Simulation summary

Formula  Symmetry  Case  Theory  Remark  Anisotropic ¹⁹³Ir hyperfine constant b (A∥ = a + 2b) [MHz]
α-Al2O3  R-3c  Ir on Al's site, charge +1, spin 1/2, about C3 symmetry, nucleus: Ir with 6 O at 1.97 to 1.99 Å, part of the defect and with the most spin  PBEsol on HSE06 geometries  transition-metal guests' couplings missed their lab check; the orbital term is left out, and may be large; the isotropic part lacks core polarization  21.6
2H-aluminium nitride  -  point defect Ir_{Al}, charge +1, spin 1/2, about C1 symmetry, nucleus: Ir with 4 N at 1.97 to 2.06 Å, part of the defect and with the most spin  DD-PBE0 on HSE06 geometries  transition-metal guests' couplings missed their lab check; the orbital term is left out, and may be large; the isotropic part lacks core polarization  24.6